Simulation summary

## tetragonal rutile SnO2, interstitial fluorine atom (F_{i})
HSE06 results
nearest-neighbor F-O distance (charge state -1): 2.31 Å